Task: estimate the PBEsol on HSE06 geometries result for C_Si-Cl_C in 4H-SiC (4H polytype, charge 0, spin 1/2, on the hexagonal site of C and the quasi-cubic site of Si, about Cs symmetry, nucleus: C with 3 C at 1.60 to 1.61 Å, part of the defect, 4.25 Å from the atom with the most spin).
Answer: isotropic ¹³C hyperfine coupling constant 4.51 MHz, axial component b of the carbon-13 hyperfine tensor (A∥ = a + 2b) 0.13 MHz and ∫(ρ↑ − ρ↓) dV over the atom's Voronoi cell 0.001 electrons

Task: estimate the PBEsol on HSE06 geometries result for Al on C's site next to O on C's site in C in Fd-3m (charge -2, spin 1/2, about C1 symmetry, nucleus: C with 3 C at 1.48 to 1.49 Å, with the most spin).
Answer: isotropic ¹³C hyperfine coupling constant 125 MHz, axial component b of the carbon-13 hyperfine tensor (A∥ = a + 2b) 58.8 MHz and ∫(ρ↑ − ρ↓) dV over the atom's Voronoi cell 0.494 electrons

Task: estimate the r2SCAN on HSE06 geometries result for C_Al-Y_Al in alpha-Al2O3 in R-3c (charge 0, spin 1/2, about C1 symmetry, nucleus: C with 3 O at 1.38 to 1.39 Å, part of the defect and with the most spin) (remark: in a test radical the isotropic part was over 25% off the all-electron value).
Answer: isotropic ¹³C hyperfine coupling constant 449 MHz and axial component b of the carbon-13 hyperfine tensor (A∥ = a + 2b) 81.8 MHz